| Compound | System | Theory | Remark | Result |
|---|---|---|---|---|
| interstitial Hf in amorphous Ta<sub>50</sub>N<sub>32</sub>O<sub>18</sub> | initial guess: largest voids, structure relaxed, mean across sites | RPBE on r2SCAN geometries | the same calculation in r2SCAN missed its lab check; a learned potential made the glass; some hops don't start from their lowest state; single hops understate the barrier to diffusion | activation energy of the lowest-barrier elementary jump 1.10 eV; E<sub>sol</sub> at the TS of the minimum-barrier hop (vs. bulk Hf) 0.42 eV |
| interstitial Ge in amorphous Ti<sub>42</sub>Si<sub>8</sub>N<sub>50</sub> | initial guess: largest voids, structure relaxed, mean across sites | PBEsol on r2SCAN geometries | the same calculation in r2SCAN missed its lab check; a learned potential made the glass; the glass settled further at some sites; other atoms move most in some hops; single hops understate the barrier to diffusion | activation energy of the lowest-barrier elementary jump 1.55 eV |
| an extra Ga atom in amorphous TiB2 | relaxed from the largest voids, mean over sites | RPBE on r2SCAN geometries | the same calculation in r2SCAN missed its lab check; a learned potential made the glass; other atoms move most in some hops; the glass settled further at some sites; single hops understate the barrier to diffusion | activation energy of the lowest-barrier elementary jump 1.52 eV |
| interstitial P in amorphous Ru<sub>50</sub>Ta<sub>50</sub> | initial guess: largest voids, structure relaxed, mean across sites | DFT (r2SCAN) | this method missed its lab check; a learned potential made the glass; single hops understate the barrier to diffusion | activation energy of the lowest-barrier elementary jump 1.13 eV |
| interstitial Nb in amorphous Ru<sub>37</sub>Ta<sub>37</sub>N<sub>26</sub> | initial guess: largest voids, structure relaxed, mean across sites | PBEsol on r2SCAN geometries | the same calculation in r2SCAN missed its lab check; a learned potential made the glass; single hops understate the barrier to diffusion | activation energy of the lowest-barrier elementary jump 1.80 eV; E<sub>sol</sub> at the TS of the minimum-barrier hop (vs. bulk Nb) 1.61 eV |
| interstitial B in amorphous TaB<sub>2</sub> | initial guess: largest voids, structure relaxed, mean across sites | RPBE on r2SCAN geometries | the same calculation in r2SCAN missed its lab check; a learned potential made the glass; single hops understate the barrier to diffusion | activation energy of the lowest-barrier elementary jump 0.92 eV; E<sub>sol</sub> at the TS of the minimum-barrier hop (vs. bulk B) 1.30 eV |
| an extra Ag atom in amorphous Ta39Al14N47 | relaxed from the largest voids, mean over sites | DFT (r2SCAN) | this method missed its lab check; a learned potential made the glass; other atoms move most in some hops; single hops understate the barrier to diffusion | activation energy of the lowest-barrier elementary jump 1.39 eV; E<sub>sol</sub> at the TS of the minimum-barrier hop (vs. bulk Ag) 3.84 eV |
| interstitial P in amorphous Cu<sub>50</sub>Ta<sub>50</sub> | initial guess: largest voids, structure relaxed, mean across sites | RPBE on r2SCAN geometries | the same calculation in r2SCAN missed its lab check; a learned potential made the glass; some hops end in hardly any well; other atoms move most in some hops; single hops understate the barrier to diffusion | activation energy of the lowest-barrier elementary jump 0.76 eV |
| interstitial Pt in amorphous Ti<sub>35</sub>Al<sub>15</sub>N<sub>50</sub> | initial guess: largest voids, structure relaxed, mean across sites | RPBE on r2SCAN geometries | the same calculation in r2SCAN missed its lab check; a learned potential made the glass; other atoms move most in some hops; the glass settled further at some sites; single hops understate the barrier to diffusion | activation energy of the lowest-barrier elementary jump 1.36 eV; E<sub>sol</sub> at the TS of the minimum-barrier hop (vs. bulk Pt) 1.54 eV |
| interstitial Li in amorphous Ta<sub>50</sub>N<sub>32</sub>O<sub>18</sub> | initial guess: largest voids, structure relaxed, mean across sites | DFT (r2SCAN) | this method missed its lab check; a learned potential made the glass; the glass settled further at some sites; single hops understate the barrier to diffusion | activation energy of the lowest-barrier elementary jump 1.56 eV; E<sub>sol</sub> at the TS of the minimum-barrier hop (vs. bulk Li) 0.19 eV |
| an extra B atom in amorphous Ta50N32O18 | relaxed from the largest voids, mean over sites | RPBE on r2SCAN geometries | the same calculation in r2SCAN missed its lab check; a learned potential made the glass; the glass settled further at some sites; single hops understate the barrier to diffusion | activation energy of the lowest-barrier elementary jump 1.04 eV; E<sub>sol</sub> at the TS of the minimum-barrier hop (vs. bulk B) 1.39 eV |
| interstitial In in amorphous Ti<sub>35</sub>Al<sub>15</sub>N<sub>50</sub> | initial guess: largest voids, structure relaxed, mean across sites | DFT (r2SCAN) | this method missed its lab check; a learned potential made the glass; other atoms move most in some hops; single hops understate the barrier to diffusion | activation energy of the lowest-barrier elementary jump 1.40 eV; E<sub>sol</sub> at the TS of the minimum-barrier hop (vs. bulk In) 3.81 eV |